First-principles data

r2SCAN+rVV10 predicts that IF$_{3}$ [No. 62] has an elastic constant C$_{11}$ of 33.4 GPa, an elastic constant C$_{12}$ of 9.4 GPa, an elastic constant C$_{13}$ of 11.4 GPa, an elastic constant C$_{22}$ of 102 GPa, an elastic constant C$_{23}$ of 7.8 GPa and an elastic constant C$_{33}$ of 43.7 GPa. r²SCAN gives YAlGe [Cmcm] an elastic constant C$_{11}$ of 173 GPa, an elastic constant C$_{12}$ of 58.9 GPa, an elastic constant C$_{13}$ of 32.1 GPa, an elastic constant C$_{22}$ of 153 GPa, an elastic constant C$_{23}$ of 40.3 GPa and an elastic constant C$_{33}$ of 201 GPa.